| Formula | Space group | Case | Theory | Remark | Result |
|---|---|---|---|---|---|
| MgV6O15 | Cm | (201) surface, ending in half a plane of O over V | r2SCAN | - | WF 6.35 eV |
| Sn(PF6)F | P1 | S-for-F substitution (SF), 1a site at (0.03, 0.95, 0.43) | r²SCAN+rVV10 with HSE06 band edges | further charges may be stable | (+3/+2) charge transition level above the VBM 1.08 eV; (+3/+2) charge transition level below the CBM 5.16 eV; (+2/+1) charge transition level above the VBM 1.47 eV; (+2/+1) charge transition level below the CBM 4.77 eV; (+1/0) charge transition level above the VBM 1.84 eV; (+1/0) charge transition level below the CBM 4.40 eV |
| Be4(P2S6)3 | C2/m | - | HSE06 | - | calculated band gap of the monolayer 2.82 eV |
| Ti3O3N2 | Cmcm | C-for-O substitution (CO), 4c position, (x, y, z) = (0, 0.75, 0.25) | r²SCAN with HSE06 band edges | further charges may be stable | (+4/-2) charge transition level above the VBM 1.69 eV; (+4/-2) charge transition level below the CBM 1.04 eV |
| Mg3CdTe4 | P-43m | Li on Cd's site | r²SCAN+rVV10 with HSE06 band edges | further charges may be stable | ZPL (e⁻ capture at q = 0) 2.17 eV; Franck-Condon shift d_FC for capture of an electron by a center of charge 0 0.56 eV; mean phonon energy ħω for electron capture at q = 0 23 meV; Huang–Rhys factor (lower bound) for electron capture in the 0 charge state 24.9; classical electron capture barrier for charge state 0 1.14 eV; E_em (radiative e⁻ capture, initial charge 0) 1.60 eV |
| Pd2MnSn | Fm-3m | - | r2SCAN | - | ΔE_f -0.53 eV per atom |
| Ca12MgAg5 | Immm | vacancy-mediated Ca self-diffusion, path: the easiest that leads in all three directions | r²SCAN on a learned potential's paths | - | 3D migration barrier 0.47 eV |
| CdAlBr4 | P-1 | - | r²SCAN+rVV10 | - | mean atomic volume 30.9 Å3/atom |
| ZrSiO4 | I41/amd | F on O's site next to Y on Zr's site | HSE06 | - | complex binding energy (positive = bound) for (F_O-Y_Zr)^• from F_O^• + Y_Zr^× 0.30 eV; complex binding energy (positive = bound) for (F_O-Y_Zr)^× from F_O^• + Y_Zr′ 0.56 eV |
| SrBON (011) surface | P21/c | SrN termination above SrO | r2SCAN | - | E_SS − E_V (filled surface states) 0.59 eV; empty surface state depth below E_C 1.03 eV; isotropic surface stress f (tensile positive) 0.6 N/m |
| monoclinic ZrO2 | P21/c | Cl–Ca complex (ClO–CaZr) | r2SCAN | the host may rearrange around Ca_Zr–Cl_O(+3); Ca_Zr–Cl_O(+3) may not be converged; the host may rearrange around Ca_Zr(0); the host may rearrange around Cl_O(+3) | complex binding energy (positive = bound) for (Ca_Zr-Cl_O)^••• from Ca_Zr^× + Cl_O^••• 0.84 eV |
| Ba2MgGe2O7 | P-421m | (100) surface, ending in O over Ba | r2SCAN | - | E_SS − E_V (filled surface states) 1.04 eV; isotropic surface stress f (tensile positive) 0.3 N/m |